Calculated properties

Q: What does PBE+D3(BJ) give for a 2D form of WS$_2$ (two layers, turned 180°, S over a hollow)?
A: The interlayer binding energy of the bilayer is 0.490 J/m^2.